formula; case; method; remark; E_rem, lowest value among the sites found, any ligands sourced from the surface [eV]
clean Ru(0001) surface after uptake of 15.9 F atoms/nm²; removal of one surface atom as RuF4(g), 0.76 nm² supercell; r2SCAN+rVV10; "not checked against measurements; an upper bound"; 2.77
hydroxylated monoclinic HfO2(001) with 7.6×10¹⁴ bridging OH/cm², after adsorbing 7.6×10¹⁴ HF/cm²; removal of one surface atom as HfF4(g), 1.05 nm² supercell; rev-vdW-DF2//r2SCAN+rVV10; "not checked against measurements; a rebuilt layer, which a real surface needn't reach; an upper bound"; 4.84
chlorine-terminated (100) surface of Si0.5Ge0.5 in the 2×1 reconstruction, each dimer atom singly capped, following adsorption of 6.5 oxygen atoms per square nanometer; removal of one surface atom as GeCl(g), 1.23 nm² supercell; r2SCAN+rVV10; "not checked against measurements; a rebuilt layer, which a real surface needn't reach; an upper bound; one random arrangement of the alloy"; 2.31
Br-substituted a-InGaZnO4 (initially bare, 0.9 O nm⁻² replaced, 2 Br for each); removal of one surface atom as ZnBr2(g), 1.16 nm² supercell; HSE06//r2SCAN+rVV10; "not checked against measurements; an upper bound; one patch of a glass that a learned potential made"; 3.79
fluorinated bixbyite In2O3(111), with 3.4 bridging F per nm², after adsorbing 0.6 HF per nm²; removal of one surface atom as InF3(g), 1.78 nm² cell; rev-vdW-DF2//r2SCAN+rVV10; "not checked against measurements; an upper bound"; 5.89
rutile SnO2 with 2.3 substitutions per nm² (2 Cl for one O) on its originally clean (110) facet; removal of one surface atom as SnCl4(g), 1.29 nm² supercell; RPBE//r2SCAN+rVV10; "not checked against measurements; an upper bound; sensitive to the slab's thickness"; 4.58
Si(100) slab with Br surface coverage of 5.1 atoms per square nanometre, built from the bare p(2×2) surface with buckled dimers; removal of one surface atom as SiBr(g), 1.18 nm² supercell; RPBE//r2SCAN+rVV10; "not checked against measurements; an upper bound"; 4.86
initially bare Al(100), after adsorbing 12.6 H per nm²; removal of one surface atom as Al(g), 1.27 nm² cell; r2SCAN+rVV10; "not checked against measurements; an upper bound"; 4.49